1. CaGeO3 perovskite (space group Pnma), P substituting for O (4-fold site), 1 in 24: DFT-PBEsol substitution energy 7.35 eV